Formula; System; Method; Remark; Result
loss of one Br atom from adsorbed SiBr2N(CH3)2 to the surface, forming SiBrN(CH3)2* and Br*, on Si-terminated TiSi2 (C54) (111); -; RPBE//rev-vdW-DF2; -; energy barrier for the surface reaction from the adsorbed initial state 0.50 eV
CHCHC* dissociation into CHC* and CH* on Ru(0001); -; rev-vdW-DF2; this method missed its lab check; energy barrier for the surface reaction from the adsorbed initial state 0.89 eV
the reaction CH3OH* → CH3O* + H* on Mo(110) precovered with 2.7 CH2CHCH2 per nm²; 1.12 nm² cell; r²SCAN+rVV10//rev-vdW-DF2; the same calculation in rev-vdW-DF2 missed its lab check on clean surfaces' barriers; "energy barrier for the surface reaction from the adsorbed initial state 0.29 eV; E_a,rev (from separately adsorbed products) 2.01 eV; transition-state energy relative to that on the clean surface, both referenced to the gas phase 0.25 eV"
B–H bond scission of BH* to B* + H* over Cu(111); -; rev-vdW-DF2; this method missed its lab check; energy barrier for the surface reaction from the adsorbed initial state 1.33 eV
surface reaction NH(ads) → H(ads) + N(ads) on Si/Ti-terminated Ti5Si3(0001); -; r²SCAN+rVV10//rev-vdW-DF2; "the same calculation in rev-vdW-DF2 missed its lab check; run without spin, with rev-vdW-DF2's change with spin added; the program warned about an electronic state"; energy barrier for the surface reaction from the adsorbed initial state 1.02 eV
reaction Cu(dmap)2* → Cu(CH3N(CH3)CH2CH(CH2)O)(dmap)* + H* on Al-terminated θ-CuAl2(001) precovered with 5.5 CH3 per nm²; 1.83 nm² cell, dmap: 1-dimethylamino-2-propoxide; optB88-vdW//rev-vdW-DF2; "the same calculation in rev-vdW-DF2 missed its lab check on clean surfaces' barriers; the surface itself rearranges; the layer rearranges into a higher form than its reference, and a lower one may exist"; "energy barrier for the surface reaction from the adsorbed initial state 1.70 eV; transition-state energy relative to the gas-phase reactant -2.26 eV"
the reaction Ni(PF3)4* → Ni(PF3)3* + PF3* on Al/Ni-terminated NiAl(110) precovered with 4.9 Al(CH3) per nm²; 1.64 nm² cell; r²SCAN+rVV10//rev-vdW-DF2; "the same calculation in rev-vdW-DF2 missed its lab check on clean surfaces' barriers; only an estimate, as no saddle converged"; "energy barrier for the surface reaction from the adsorbed initial state 0.67 eV; E_a,rev (from separately adsorbed products) 1.95 eV"
CH2NC(ads) → CHNC(ads) + H(ads) on the Ni(111) surface; -; rev-vdW-DF2; this method missed its lab check; energy barrier for the surface reaction from the adsorbed initial state 0.70 eV
fragmentation of adsorbed CH3CC into CH3 and C2 adspecies on Al-terminated RuAl(100); -; rev-vdW-DF2; this method missed its lab check; energy barrier for the surface reaction from the adsorbed initial state 1.11 eV
reaction Ru(Me-amd)2(CO)* → Ru(Me-amd)2* + CO* on Ru/Si-terminated CsCl-type RuSi(110); Me-amd: N,N'-dimethylacetamidinate; RPBE//rev-vdW-DF2; -; energy barrier for the surface reaction from the adsorbed initial state 1.29 eV
reaction SiCl3(a) → SiCl2(a) + Cl(a) on PtSi(011), Si termination, b < a < c axis convention; -; optB88-vdW//rev-vdW-DF2; the same calculation in rev-vdW-DF2 missed its lab check; energy barrier for the surface reaction from the adsorbed initial state 0.41 eV
reaction Ti(N(CH3)2)2Cl* → Ti(N(CH3)2)Cl* + N(CH3)2* on Al-terminated γ-TiAl(110); -; r²SCAN+rVV10//rev-vdW-DF2; "the same calculation in rev-vdW-DF2 missed its lab check; the energy of spin polarization is rev-vdW-DF2's; the slab's lower magnetic state isn't used"; energy barrier for the surface reaction from the adsorbed initial state 0.97 eV